Within LDA, Zr<sub>3</sub>B<sub>4</sub> in No. 71 (in the Ti<sub>3</sub>B<sub>4</sub> lattice) is found to have a density of states within about 0.2 eV of the Fermi energy of 0.399 states/eV per atom.